{"compound": "pristine C54-TiSi₂(001)", "system": "HfCl4 adsorbed on a full inhibitor layer of bis(dimethylamino)dimethylsilane (bound by SiMe2(NMe2)2 → SiC4H12N* + C2H6N*; 1.3 per nm²), less one molecule per cell,, slab cell with a surface area of 1.57 nm²", "method": "r2SCAN+rVV10", "remark": "the slab has a lower form", "shortest distance from the molecule's Cl to the surface's Ti [Å]": 2.44, "shortest distance from the molecule's Hf to the surface's Si [Å]": 2.62, "height of the precursor's Hf above the undisturbed layer's top heavy atom [Å]": -1.2, "net Bader charge of the adsorbed molecule [e]": -0.91}